Computed values

Compound, Space group, System, Method, Remark, Result
pristine Pd(111), -, "F atom (in F2N; bonded to N; one of 2 alike) of reacted NF3 (split into F2N (on Pd) and F (on Pd)), coverage 0.95 × 10¹⁴ cm⁻²", PBEsol ΔSCF on r2SCAN+rVV10 geometries, "its lab check passed, but had no case like this; other products may be lower", "F 1s core-level binding energy (CLBE, Fermi-level reference, aligned to one measured peak) 684.85 eV"
the gas-phase protolysis Rh(C2H4)2Cp + CH3C(O)OH → Rh(CH3C(O)O)(C2H4)2 + CpH, -, -, transition-state theory with Eckart tunneling on ωB97M-V//ωB97X-D3(BJ), "this method missed its lab check on rates; part of the path wasn't followed, so the barrier may be higher", high-pressure-limit log₁₀(reaction efficiency per collision) at 100 °C -21.6; high-pressure-limit log₁₀(reaction efficiency per collision) at 200 °C -18.5; high-pressure-limit log₁₀(reaction efficiency per collision) at 300 °C -16.4; high-pressure-limit log₁₀(reaction efficiency per collision) at 400 °C -14.9
rutile TiO2, P42/mnm, "Cr on Ti's site, charge +1, spin 1/2, about C1 symmetry, nucleus: O with 1 Cr at 1.91 Å and 2 Ti at 1.96 to 1.99 Å, 1.91 Å from the atom with the most spin", HSE, -, ¹⁷O Fermi contact term 3.98 MHz; ¹⁷O dipolar hyperfine coupling T (A∥ = a_iso + 2T) -5.33 MHz; CQ(¹⁷O) -3.21 MHz; ηQ 0.48; N↑ − N↓ in the atom's Voronoi cell -0.004 electrons; PAW-sphere s spin population of the atom -0.001 electrons
NbB2, #191, "Ca diffusion via vacancies, replacing niobium, with a niobium-site vacancy as its partner", PBEsol on r2SCAN geometries, not checked against measurements, impurity–vacancy binding energy (positive if attractive) 0.02 eV
β-Ga2O3, C2/m, "Ca on Ga's site next to a vacancy of Ga, charge -1, spin 1/2, on the Ga site with 4 O at a mean 1.84 Å and the Ga site with 6 O at a mean 2.00 Å, about C1 symmetry, nucleus: O with 3 Ga at 1.83 to 1.95 Å, 2.56 Å from the atom with the most spin", r2SCAN on HSE06 geometries, in a test radical the isotropic part was over 25% off the all-electron value, ¹⁷O Fermi contact term -5.97 MHz; ¹⁷O dipolar hyperfine coupling T (A∥ = a_iso + 2T) -2.77 MHz
an extra Hf atom in amorphous Ni50Zr50, -, "relaxed from the largest voids, mean over sites", PBEsol on r2SCAN geometries, the same calculation in r2SCAN missed its lab check; a learned potential made the glass; other atoms move most in some hops; single hops understate the barrier to diffusion, "migration barrier of the lowest-energy single hop, relative to its starting site 1.17 eV"
amorphous GaZnO_x (Ga/Zn = 1/2), -, "Ga atom (bonded to 4 O; 2.53 Å from the defect) at interstitial H (charge -1; as a hydroxyl; nearest metals Ga at 2.4 Å, Ga at 2.5 Å, Zn at 2.8 Å, Ga at 2.8 Å and Zn at 3.3 Å)", LAK on r2SCAN geometries, "such values missed their lab check; a learned potential made the glass; it may ionize in a larger cell; metals trap two of the electrons, and in HSE06 such forms are almost never as stable as charge +1; includes a lasting rearrangement of the glass", NQCC C_Q for Ga-71 -19.0 MHz
oxidation of the Ge–H bond in the Ge cluster model GeH2(GeH3)-H by H2SO5 in aqueous solution, -, "3 extra waters included explicitly, relative to the preassociated etchant at 1 M, single-step oxidation path", LC-ωPBE-D3(BJ)/SMD//B3LYP-D4, this method missed its lab check, "Gibbs energy change ΔG for forming the prereaction complex from the separated reactants at 25 °C 24.3 kJ mol⁻¹; transition-state Gibbs free energy relative to separated reactants, Ge-O and H-O formation, Ge-H and O-O cleavage and H transfer at 25 °C 138.6 kJ mol⁻¹; relative free energy of the product complex (PC) at 25 °C, with the sum of the isolated reactants set to zero -374.4 kJ mol⁻¹"
amorphous SiO2 of low density, -, "reaction Si-O + HCl → Si-Cl + H-O of one molecule with one Si-O bond, at one 1.62 Å bond picked for a low transition state, with the attacked Si bonded to 4 O, and the leaving O to 2 Si at an angle of 123° to the bond", r2SCAN+rVV10, not checked against measurements; the glass is a bond-switching model, reactant complex energy with respect to the isolated molecule and the empty glass -0.34 eV
rock salt MgO, -, "substitutional Cd on the Mg site (Cd_Mg), charge +1, spin 1/2, about D2h symmetry, nucleus: O with 5 Mg at 2.09 to 2.15 Å and 1 Cd at 2.17 Å, 3.04 Å from the atom with the most spin, mean of 2 alike", PBEsol on HSE06 geometries, -, ¹⁷O Fermi contact term -11.1 MHz; ¹⁷O dipolar hyperfine coupling T (A∥ = a_iso + 2T) -20.2 MHz; CQ(¹⁷O) -3.59 MHz; N↑ − N↓ in the atom's Voronoi cell 0.127 electrons
"interfacial Ag in the Rh(111)/Ta-TaN(0001) coincidence interface (Ta-terminated TaN, WC structure type)", -, "1 solute per 1.00 nm², 16:13 surface unit cell match, twist angle 13.9°, TaN strain 1.5% and 1.5%", r²SCAN, "this method missed its lab check; an idealized interface, with no sites tried inside the TaN; the host has moments that may be an artifact; the conductor would break within itself first", "ΔW_sep per solute atom (Rice-Wang), solute on the TaN fracture surface, negative for embrittlement -1.14 eV; ΔW_sep/A, solute on the TaN fracture surface -0.18 J m⁻²"
2-atom Co nanocluster on Mo(110) with O occupying threefold hollows in a (2×1) superstructure at 50% of a monolayer, -, "best structure found, including reacted configurations", r2SCAN+rVV10, "this method missed its lab check; it reacts with the surface, and a lower structure may well be missing; the reference is hcp Co, though this method puts fcc lower", energy per atom relative to the bulk metal 1.28 eV
O interstitial near the Ge(001) interface with Al2O3, -, "0.6 Å into the Ge from interface 2, the lower (001) face of Ge against Al2O3, bonded to 2 Ge at charge 0, bonded to 1 Al + 2 Ge at charge -2", HISS, one site in one model; one charge is only metastable; not converged with the cell's size; the same calculation in HSE06 missed its lab check, "Et − Ev (0/-2), Ge 1.00 eV"
second transition state in the aqueous cleavage of the Si-N bond of Si(NHSiH3)(OH)2-NHSiH3 (a cluster model of silicon nitride) by F⁻ with NH4⁺, -, "3 further explicit waters, etchant at 1 mol/L, its parts already together, associative path; at this point: H transfer", B3LYP-D4/C-PCM, -, r(Si–N_leaving) 1.882 angstrom; magnitude of the imaginary wavenumber 1072 cm⁻¹
CH3OH* → CH3O* + H* step on the (211) facet of Ir precovered with 1.6 hfac per nm², -, "1.82 nm² cell, hfac: hexafluoroacetylacetonate", RPBE//rev-vdW-DF2, any barrier to entering the layer is left out, saddle-point energy with respect to the gaseous reactant 0.02 eV
theta-Al2O3, -, "vacancy–H complex (V_Al–H_i), charge 0, spin 1, on the Al site with 4 O at a mean 1.77 Å, about C1 symmetry, nucleus: O with 3 Al at 1.80 to 1.94 Å, 3.05 Å from the atom with the most spin", HSE, -, Np↑ − Np↓ in the atom's PAW sphere 0.430 electrons